We ran HSE06 on skutterudite CoAs<sub>3</sub> and found that its computed band gap is 0.63 eV. In experiments on it, the band gap is 0.25 eV (thermal gap, approximate).
We ran r²SCAN+rVV10 on Cu<sub>2</sub>AgLiI<sub>4</sub> (P-42m, no. 111) and found that its computed band gap is 2.11 eV.
When NaKSO<sub>4</sub> (I-4, no. 82) is calculated with HSE06, the computed band gap is 6.73 eV.
When MgS<sub>2</sub>O<sub>7</sub> (P-1, no. 2) is calculated with GW (G₀W₀@r²SCAN), the computed band gap is 10.03 eV.